Simulation summary

- SnZn₅Ru₆ (Cmmm, #65): PET-OMat-S (machine-learned potential) minimum optical phonon frequency ω_min at the Γ point (imaginary modes negative) -55.77 cm⁻¹
- RhPtAl2 (P4/mmm): DFT-LDA minimum optical phonon frequency ω_min at the Γ point (imaginary modes negative) 85.99 cm⁻¹, optical reflectance for 589 nm light 41.05 %, index of refraction at 589 nm 2.418, Im(ñ) at 589 nm 2.174, index of refraction at 193 nm 2.378, Im(ñ) at 193 nm 1.837
- Cu₂Ag₂Pt₃ (C2/m, #12): MACE-MPA-0 (machine-learned potential) minimum optical phonon frequency ω_min at the Γ point (imaginary modes negative) 57.49 cm⁻¹
- InRh₆Ir (P4/mmm, #123): DFT (PBEsol) minimum optical phonon frequency ω_min at the Γ point (imaginary modes negative) 105.3 cm⁻¹
- Sc₃GeN (Pm-3m, #221): DFT-LDA minimum optical phonon frequency ω_min at the Γ point (imaginary modes negative) 141.7 cm⁻¹
- Pt₂PdMg₄ (R-3m, #166): HISS minimum optical phonon frequency ω_min at the Γ point (imaginary modes negative) 67.77 cm⁻¹
- Cu₇Co₂ (P-31m, #162): DFT (PBEsol) minimum optical phonon frequency ω_min at the Γ point (imaginary modes negative) 105.6 cm⁻¹
- La3Ru2Ge3 (C2/m): DFT (PBEsol) minimum optical phonon frequency ω_min at the Γ point (imaginary modes negative) 16.39 cm⁻¹
- ordered Ta₀.₅Nb₀.₅W (Fm-3m, #225): PET-MAD-S 1.6 (machine-learned potential) minimum optical phonon frequency ω_min at the Γ point (imaginary modes negative) 130.2 cm⁻¹
- PdCo2Pt5Ni2 (P2/m): SevenNet-0 (machine-learned potential) minimum optical phonon frequency ω_min at the Γ point (imaginary modes negative) 42.24 cm⁻¹
- Pt₃Fe₅ (I4/mmm, #139): HSE06 hybrid DFT (remark: doubtful: the run may have ended in a false, metastable or unconverged electronic or spin state) minimum optical phonon frequency ω_min at the Γ point (imaginary modes negative) -446.4 cm⁻¹
- In8AsPS4 (Amm2): MACE-MPA-0 (machine-learned potential) minimum optical phonon frequency ω_min at the Γ point (imaginary modes negative) -60.21 cm⁻¹
- ordered Ta₀.₃₇₅Nb₀.₆₂₅N (P-6m2, #187), P-6m2 order with 19% unlike pairs: MACE-MPA-0 (machine-learned potential) minimum optical phonon frequency ω_min at the Γ point (imaginary modes negative) 48.53 cm⁻¹
- Cu₅Pt₆Co (Immm, #71): PET-OMat-S (machine-learned potential) minimum optical phonon frequency ω_min at the Γ point (imaginary modes negative) 72.48 cm⁻¹
- LiNbS2 (P-6m2): DFT (PBEsol) minimum optical phonon frequency ω_min at the Γ point (imaginary modes negative) 207.8 cm⁻¹
- TiCoPtAl (F-43m): DFT (PBEsol) minimum optical phonon frequency ω_min at the Γ point (imaginary modes negative) 134.0 cm⁻¹
- L10 PdFe: r2SCAN meta-GGA minimum optical phonon frequency ω_min at the Γ point (imaginary modes negative) 167.1 cm⁻¹
- Ga₄Zr₃ (Immm, #71): PET-OMat-S (machine-learned potential) minimum optical phonon frequency ω_min at the Γ point (imaginary modes negative) 70.56 cm⁻¹
- ZnSrC₂O₆ (R-3, #148): r2SCAN+D3(BJ)-ATM minimum optical phonon frequency ω_min at the Γ point (imaginary modes negative) 75.33 cm⁻¹, mean clamped-ion dielectric constant 2.852, n_avg (long-wavelength limit, mean over directions) 1.689, extraordinary minus ordinary refractive index -0.194
- RbIF6 (R-3m): PET-MAD-S 1.6 (machine-learned potential) minimum optical phonon frequency ω_min at the Γ point (imaginary modes negative) -63.32 cm⁻¹
- AlLaSe₃ (Pm-3m, #221): SevenNet-l3i5 (machine-learned potential) minimum optical phonon frequency ω_min at the Γ point (imaginary modes negative) -86.01 cm⁻¹
- Mg₃PbSeTe₃ (Pmm2, #25): DFT (PBEsol) minimum optical phonon frequency ω_min at the Γ point (imaginary modes negative) 26.32 cm⁻¹, mean clamped-ion dielectric constant 6.386, n_avg (long-wavelength limit, mean over directions) 2.527
- CsHgZn3As3 (Pmm2): DFT (PBEsol) minimum optical phonon frequency ω_min at the Γ point (imaginary modes negative) -54.85 cm⁻¹, optical reflectance for 589 nm light 46.11 %, index of refraction at 589 nm 4.302, Im(ñ) at 589 nm 1.954, index of refraction at 193 nm 0.908, Im(ñ) at 193 nm 1.939
- SnGa₂Co₂ (P-3m1, #164): HSE06 hybrid DFT minimum optical phonon frequency ω_min at the Γ point (imaginary modes negative) 121.3 cm⁻¹
- Ga₅NiLa (P4/mmm, #123): DFT (PBEsol) minimum optical phonon frequency ω_min at the Γ point (imaginary modes negative) 50.26 cm⁻¹
- Nb₅W₄ (P-3m1, #164): PET-MAD-S 1.6 (machine-learned potential) minimum optical phonon frequency ω_min at the Γ point (imaginary modes negative) 79.94 cm⁻¹
- CoFe₃ (P2/m, #10): BEEF-vdW minimum optical phonon frequency ω_min at the Γ point (imaginary modes negative) 166.8 cm⁻¹
- MgNi5Sn (P4/mmm): PET-OMat-S (machine-learned potential) minimum optical phonon frequency ω_min at the Γ point (imaginary modes negative) 103.5 cm⁻¹
- Sn₃SeTe₂ (P-3m1, #164), +1% uniaxial strain along [0001]: vdW-DF3-opt2 minimum optical phonon frequency ω_min at the Γ point (imaginary modes negative) -34.15 cm⁻¹
- Sn₂Cd₂SSeTe₂ (R3m, #160): PET-OMat-S (machine-learned potential) minimum optical phonon frequency ω_min at the Γ point (imaginary modes negative) -35.92 cm⁻¹
- CuCo (C2, #5): SevenNet-0 (machine-learned potential) minimum optical phonon frequency ω_min at the Γ point (imaginary modes negative) 103.5 cm⁻¹
- PbNiMgLi (F-43m, #216): DFT (PBEsol) minimum optical phonon frequency ω_min at the Γ point (imaginary modes negative) 125.2 cm⁻¹